single Si vacancy in the near-interface region of Si2N2O on (001)-oriented Si, in Si, 9.0 Å from interface 2, site coordinated by 4 Si, EF at the Si VBM, chemical potential referenced to Si by r²SCAN (remark: one site in one model; a broken-symmetry spin state; not checked against measurements) → defect formation energy in charge state 0 3.90 eV
SiC (P63mc), Cl on C's site at the C core of the Frank partial of vacancy type, 4H polytype, Burgers vector 1/4[0001], line along ⟨11-20⟩, fault plane (0001), lowest core structure found, one defect per 12.3 Å of line by r²SCAN (remark: this method missed its lab check in Si) → Eb to the dislocation (Eb > 0 attractive), EF − E_VBM = 0.57 eV 1.68 eV, Eb to the dislocation (Eb > 0 attractive), EF − E_VBM = 1.74 eV 4.64 eV
hydrolysis of the Si–O bond in the SiO2 cluster model Si(OH)2F-OSiH3 by H2O in aqueous solution, associative route in pure H₂O, 2 explicit waters in addition to the reactants by ωB97M-V/C-PCM//B3LYP-D4 (remark: this method missed its lab check) → G(reactant complex) − G(separated reactants) at 25 °C 11.9 kJ mol⁻¹, ΔG of TS1 for Si-O bond formation at 25 °C with respect to the separate reactants 38.6 kJ mol⁻¹, G(first intermediate, adduct) − G(separated reactants) at 25 °C 37.2 kJ mol⁻¹, Gibbs free energy of the second intermediate (adduct) relative to the separated reactants at 25 °C 70.0 kJ mol⁻¹, Gibbs free energy of the third intermediate (adduct) relative to the separated reactants at 25 °C 49.9 kJ mol⁻¹, Gibbs free energy of the fourth transition state (Si-O bond cleavage) relative to the separated reactants at 25 °C 52.4 kJ mol⁻¹
the aqueous equilibrium [Sb(OH)6]⁻ + C4H6O6 ⇌ [Sb(C4H4O6)(OH)4]⁻ + 2 H2O, ligand, in any protonation state: L-tartrate by PBE0-D3(BJ)/SMD//B3LYP-D4 with no outer waters (remark: not checked against measurements, and ωB97M-V/SMD's mean absolute error on binding constants is 9.3 log units) → decimal logarithm of the equilibrium constant K at 25 °C 10.0